First-principles data

r2SCAN meta-GGA predicts that the Hf-Pt-In compound Hf2Pt9In (P4/mmm, tetragonal) has a mean Bader charge (Hf) of 2.00 e, a mean Bader charge (Pt) of -0.57 e and a mean Bader charge (In) of 1.10 e.
r2SCAN meta-GGA gives Sr2La2MgRuO8 (P4/mmm) a magnetisation of 0.010 T and a spin polarisation at Fermi level of -50 %.
r2SCAN+rVV10 gives C11H12CuMoN2O9P2 (P-1, triclinic) a magnetisation of 0.031 T.
r2SCAN+U+rVV10 predicts that the iron palladium bromide FePdBr6 (C2/m, monoclinic) has a formation energy of -0.4 eV per atom.
r2SCAN meta-GGA gives the Ba-Co-In compound BaCo2In3 (Cmcm, orthorhombic) a quadrupole coupling size (Co) of 13.8 MHz and a highest NQR line (Co) of 2.84 MHz.
r2SCAN+U gives ReO3-type ferric fluoride (Pm-3m, cubic) a nearest neighbours (Fe–F) of 1.93 Å.
r2SCAN meta-GGA predicts that Ni3Si2 (Fdd2) has a plasma frequency of 3.17 eV, a rms Fermi velocity of 3.73 ×10⁵ m/s, a resistivity times mean free path of 20.8 ×10⁻¹⁶ Ω m², a lowest plasma frequency of 2.70 eV, a highest plasma frequency of 3.54 eV and a resistivity times mean free path along best axis of 17.8 ×10⁻¹⁶ Ω m².
r2SCAN meta-GGA gives the lanthanum platinum gallium germanide La2Pt4GaGe3 (P-4m2, tetragonal) a volume of 19 Å³ per atom.